Q: What does transition-state theory on ωB97M-V//r²SCAN+rVV10 give for the reaction GaCl3(g) → GaCl2* + Cl* (dissociative adsorption; GaCl2 goes to the N rest atom and Cl to the Ga adatom) at an adatom and the nearest rest atom (bare Ga and bare N) on GaN(000-1)-(2×2)-Ga_ad, clean surface (1.05 nm² cell) (remark: r2SCAN+rVV10 missed its lab check on barriers)?
A: The log10 of the rate constant in s⁻¹ from the adsorbed state at 700 °C is 11.1, the log10 of the rate constant in s⁻¹ from the adsorbed state at 900 °C is 11.4 and the log10 of the rate constant in s⁻¹ from the adsorbed state at 1100 °C is 11.7.

Task: estimate the transition-state theory on r²SCAN+rVV10 result for the reaction H* + H* → H2(g) (recombinative desorption) at neighbouring atoms of two dimers in one row (Si-H and Si-H) on H-covered Si(001)-2×1, with one Sb atom in the nearest like top site that isn't bonded to the site (no H on Sb, 2.36 nm² cell) (remark: this method missed its lab check on barriers).
Answer: common logarithm of the reaction rate constant over the barrier (s⁻¹) at T = 400 °C -3.1, common logarithm of the reaction rate constant over the barrier (s⁻¹) at T = 600 °C 0.9, common logarithm of the reaction rate constant over the barrier (s⁻¹) at T = 800 °C 3.4 and common logarithm of the reaction rate constant over the barrier (s⁻¹) at T = 1000 °C 5.1